Calculations on the (001) face of Pt$_{8}$W (I4/mmm) (3.9 Å thin film) with HSE yield a work function of 5.58 eV. Calculations on the (110) face of SnCoMn$_{2}$ (F$\bar{4}$3m) (4.2 Å thin film) with LDA yield a work function of 4.33 eV. With r²SCAN, we obtain for the (100) face of Ir$_{5}$Ru$_{4}$ (I4/mmm) (8.1 Å thin film) a work function of 4.62 eV. With r²SCAN, we obtain for the (100) face of BiZrY (I4/mmm) (8.5 Å thin film) a work function of 3.66 eV.